Calculated properties

Calculations on Hg2ZnS2Se (P3m1) (-1% uniaxial strain along [1-100]) with Stillinger-Weber (force field) yield a ΔE vs. the undeformed cell of 0.527 meV per atom and a uniaxial normal stress (compression negative) of -0.681 GPa.
Calculations on Sn2NiPtHf2 (#160) ((0001)-plane biaxial strain: -1.5%) with MACE-MPA-0 (machine-learned potential) yield a ΔE vs. the undeformed cell of 7.117 meV per atom and a mean in-plane stress σ_∥ (positive = tensile) of -3.819 GPa.
With PET-OMAD-S (machine-learned potential), we obtain for SnZnLi2S4 (#121) (uniaxial [100] strain of +0.75%) a ΔE vs. the undeformed cell of 0.117 meV per atom and a uniaxial normal stress (compression negative) of 0.245 GPa.
With PET-OMat-S (machine-learned potential), we obtain for Al2In3P5 (#119) ((001)-plane biaxial strain: +2%) a ΔE vs. the undeformed cell of 5.564 meV per atom and a mean in-plane stress σ_∥ (positive = tensile) of 1.813 GPa.
With EAM (force field), we obtain for NiCoFe (#10) (uniaxial [001] strain of -1.6%) a ΔE vs. the undeformed cell of 2.355 meV per atom and a uniaxial normal stress (compression negative) of -4.307 GPa.
With GGA-PBE, we obtain for Al3YO6 (#12) ((001)-plane biaxial strain: -2.4%) a ΔE vs. the undeformed cell of 14.66 meV per atom and a mean in-plane stress σ_∥ (positive = tensile) of -8.329 GPa.
Calculations on delafossite YCuO2 (R-3m) (+1% uniaxial strain along [0001], other dimensions held) with SevenNet-0 (machine-learned potential) yield a ΔE vs. the undeformed cell of 1.248 meV per atom and a uniaxial normal stress (compression negative) of 2.527 GPa.
With MACE-MPA-0 (machine-learned potential), we obtain for 21R-SiC (R3m) (+1% uniaxial strain along [0001]) a ΔE vs. the undeformed cell of 1.687 meV per atom and a uniaxial normal stress (compression negative) of 5.092 GPa.